{"formula": "CHCHCHC on Ru(0001)", "xc": "RPBE//rev-vdW-DF2", "remark": "the same calculation in rev-vdW-DF2 missed its lab check", "formation energy (against CH4(g) and H2(g)) [eV]": 4.56}
{"formula": "O interstitial in amorphous InGaZnO4", "case": "at a site where it rests at charge 0 as a peroxide ion, with O bonded to Ga at 1.99 Å, Zn at 2.06 Å, In at 2.30 Å, and O bonded to Zn at 1.99 Å, Zn at 2.20 Å, Fermi level at the conduction band minimum, against ½O2", "xc": "DD-PBE0", "remark": "a learned potential made the glass; not checked against measurements, and a related check on crystals missed; one site in one model", "formation energy (charge 0) [eV]": 1.09, "formation energy (charge -2) [eV]": -2.36}